{"compound": "MeSO3H adsorbed on bare Mo(110)", "system": "0.89 intact molecules per nm²", "method": "r2SCAN+rVV10", "remark": "at best metastable, as a reacted form is lower in r2SCAN+rVV10", "net QTAIM charge of the adsorbate [e]": -0.17, "work function change upon adsorption [eV]": -1.44}
{"compound": "CCHCHC adsorbed on the Ru (10-11) facet", "method": "rev-vdW-DF2", "net atoms-in-molecules (AIM) charge of the adsorbate [e]": -1.11, "adsorbate-induced work function change, one adsorbate per 0.93 nm² [eV]": -0.50, "upper end of the adsorbate's harmonic vibrational spectrum [1/cm]": 3050}
{"compound": "NF3 adsorbed on bare Si(100), with buckled dimers (p(2×2))", "system": "coverage 0.85 per nm², intact", "method": "r2SCAN+rVV10", "remark": "at best metastable, as a reacted form is lower in r2SCAN+rVV10", "net QTAIM charge of the adsorbate [e]": -0.07, "adsorption-induced change in vacuum level, ΔE_vac [eV]": -0.31}
{"compound": "H₂S adsorbate on OCH₃-modified α-cristobalite SiO₂(101) (OCH₃: 4.9 nm⁻²)", "system": "0.61 intact molecules per nm²", "method": "r2SCAN+rVV10", "remark": "distant slab atoms move, so it may depend on the cell's size", "net QTAIM charge of the adsorbate [e]": 0.01, "adsorption-induced change in vacuum level, ΔE_vac [eV]": 0.27}
{"compound": "CHOH adsorbed on the Rh (111) facet", "method": "rev-vdW-DF2", "net atoms-in-molecules (AIM) charge of the adsorbate [e]": -0.07, "adsorbate-induced work function change, one adsorbate per 1.01 nm² [eV]": -0.04, "upper end of the adsorbate's harmonic vibrational spectrum [1/cm]": 3331}
{"compound": "Ir(C2H4)(acac) adsorbed on Ir(111)", "system": "acac: acetylacetonate", "method": "rev-vdW-DF2", "net atoms-in-molecules (AIM) charge of the adsorbate [e]": -0.10, "adsorbate-induced work function change, one adsorbate per 1.61 nm² [eV]": -1.04, "upper end of the adsorbate's harmonic vibrational spectrum [1/cm]": 3109}
{"compound": "adsorbed HF on hydroxylated alpha-Al₂O₃(0001), 15.3 bridging OH/nm²", "system": "0.73 intact molecules per nm²", "method": "r2SCAN+rVV10", "net QTAIM charge of the adsorbate [e]": -0.08, "adsorption-induced change in vacuum level, ΔE_vac [eV]": 0.50}